Compound  Symmetry  Case  Functional  Remark  Result
WMoIrCu$_{5}$  Amm2, no. 38  -  DFT-r2SCAN  -  density of states within about 0.4 eV of the Fermi level 0.638 states/eV per atom
Hf2Zr3N5  C2/m  -  DFT-PBE  -  density of states within about 0.4 eV of the Fermi level 0.328 states/eV per atom
CuInSnO$_{4}$  Imma, no. 74  -  DFT (LDA)  -  density of states within about 0.4 eV of the Fermi level 0.266 states/eV per atom; largest spin moment on one atom 0.000 μB
AuCuSb2  P-3m1  Pt substituting for Cu, 1 in 9  DFT-PBEsol  doubtful: the average over energy may be far from the value at the Fermi level itself, and can even change the other way  density of states within about 0.4 eV of the Fermi level 0.388 states/eV per atom